strontium dichromate (P42/nmc, No. 137) by r²SCAN+U → density 3.38 g/cm^3, energy relative to competing phases 9 meV atom⁻¹
ordered Mg0.5Hg0.5Se (I-42d, No. 122) by r²SCAN+rVV10 → density 5.79 g/cm^3, energy relative to competing phases 36 meV atom⁻¹, cohesive energy of the solid 2.82 eV atom⁻¹